First-principles data

According to DFT (LDA), Pd5Fe [No. 189] has a net spin moment of 0.80 μ_B/atom. According to DFT-PBEsol, TlRuBa2O6 [No. 225] (remark: not the ground state) has a net spin moment of 0.30 μ_B/atom. At the HSE06+D3(BJ) level, V3ScO4Cl4 [No. 42] shows a net spin moment of 0.50 μ_B/atom. According to PBEsol+SOC, Co2RuScC [No. 123] (-2% equibiaxial strain in (001)) has a net spin moment of 0.19 μ_B/atom.